Simulation summary

crystal & space group & experiment & method & remark & theoretical band gap [eV] \\
\hline
cubic Ba$_{2}$InNbO$_{6}$ & Fm$\bar{3}$m, cubic & - & HSE06 & - & 5.2 \\
hexagonal BPrPt$_{4}$ & P6/mmm, hexagonal & - & r2SCAN+rVV10 & 4f levels left out & 0.0 \\
orthorhombic BiI$_{3}$ & Cmcm, orthorhombic & BiI3 (R-3): band gap 1.7 eV & r2SCAN+rVV10 & - & 1.9 \\
rhombohedral Bi$_{2}$CdO$_{6}$Zn & R3, rhombohedral & - & HSE06 & - & 1.6 \\
rhombohedral Cu$_{2}$Li$_{3}$P$_{2}$ & R$\bar{3}$m, rhombohedral & - & r²SCAN & - & 0.0 \\
monoclinic S$_{2}$Sb & C2/m, monoclinic & - & r2SCAN+rVV10 & - & 0.9 \\
orthorhombic O$_{3}$PbSr$_{2}$ & Imm2, orthorhombic & - & HSE06 & - & 1.6 \\
rhombohedral C$_{2}$K$_{2}$MgO$_{6}$ & R$\bar{3}$m, rhombohedral & - & HSE06 & - & 6.2 \\